When an O atom (bonded to 1 Ga and 2 Zn; 3.55 Å from the defect) at interstitial H (charge -1; as a hydroxyl; nearest metals Zn at 2.4 Å, In at 2.5 Å, In at 2.5 Å, In at 2.6 Å and Ga at 2.9 Å) in a-InGaZnO4 at a low density of 5.53 g/cm³ is calculated with r2SCAN (remark: not checked against measurements; a learned potential made the glass; it may ionize in a larger cell; metals trap two of the electrons, and in HSE06 such forms are almost never as stable as charge +1; without the cell's charged background, about 0.2 eV higher per unit of positive charge; with the core hole its sign may differ), the initial-state O 1s core-level binding energy shift relative to the O average in the defect-free film is -0.16 eV and the initial-state ΔBE(O 1s) vs. the same atom without the defect is 0.05 eV.
When the gas-phase reaction W(CO)5(NMe3) → W(CO)5 + NMe3 is calculated with ωB97M-V//PBE0-D3(BJ) (remark: this method missed its lab check), the bond-breaking enthalpy at 298 K is 147.6 kJ/mol, the Gibbs free energy of reaction at 298 K and 1 bar is 92 kJ/mol, the Gibbs free energy of reaction at 500 K and 1 bar is 53 kJ/mol and the Gibbs free energy of reaction at 700 K and 1 bar is 15 kJ/mol.
We ran PBEsol on the band of the Si-O stretch of OH bonded to Si (mixed with the motion of the slab's own bonds; 4 modes per cell) at the reacting site before the step O-H* + Hf(NEtMe)4 → O-Hf(NEtMe)3* + HNEtMe on a-SiO2 (4.1 OH/nm²) (cell covering 1.5 square nanometres) (remark: one small patch, and a learned potential made the glass) and found that its d_avg of the bonds involved in the stretching mode is 1.630 Å.
We ran ωB97X-D3(BJ) on the first-order saddle point on the gas-phase protolysis pathway from SiH2Cl2 + HI to SiH2ClI + HCl (singlet-state reaction) and found that its absolute value of the imaginary frequency is 238 cm^-1 and its net Hirshfeld charge on the first reactant moiety is 0.10 e.
We ran rev-vdW-DF2 on the reaction Ru(chd)(CO)* → Ru(chd)* + CO* on Ru(10-11) (chd: 1,3-cyclohexadiene) (remark: this method puts whole depositions too far uphill) and found that its reaction energy E_rxn, non-interacting separate adsorbates is 0.14 eV.
When B at a substitutional site complexed with a Si self-interstitial in c-Si (charge 0, spin 1/2, about Cs symmetry, nucleus: Si with 4 Si at 2.33 to 2.36 Å, 3.25 Å from the atom with the most spin) is calculated with HSE06 (remark: this charge is never the stable one), the Voronoi spin population of the atom is 0.143 electrons, the N_s↑ − N_s↓ in the atom's PAW sphere is 0.009 electrons, the integrated p spin density inside the atomic PAW sphere is 0.055 electrons and the d-projected spin magnetization within the atom's PAW sphere is 0.001 electrons.
We ran DD-r2SCAN on Re at the Hf position in monoclinic HfO2 [No. 14] (spin-polarized, total moment 1 μB at charge state -4 and 0 μB at charge state -5) (remark: an unsure charge correction) and found that its configuration coordinate displacement ΔQ for the -4/-5 transition is 2.37 amu^½ Å and its largest shift in atomic position between the relaxed -4 and -5 charge states is 0.12 Å.
We ran harmonic transition-state theory on RPBE//rev-vdW-DF2 on CHCHCHCHCCH(ads) → CHCHCH(ads) + CHCCH(ads) on PtSi(011) with Si termination, axes b < a < c and found that its log10 k_fwd (s⁻¹) at 200 °C is -3.7, its log10 k_fwd (s⁻¹) at 300 °C is -0.8, its log10 k_fwd (s⁻¹) at 400 °C is 1.3 and its log10 of the backward rate constant in site⁻¹ s⁻¹ at 300 °C and unit coverages is -0.3.